C2Cl4N3P (Cmcm), biaxial ε_∥ = -0.5%, (001) plane | rev-vdW-DF2 | hole effective mass m_h* harmonically averaged over directions: 1.595 m0 | energy relative to the unstrained structure: 0.118 meV atom⁻¹ | mean in-plane stress σ_∥ (positive = tensile): -0.216 GPa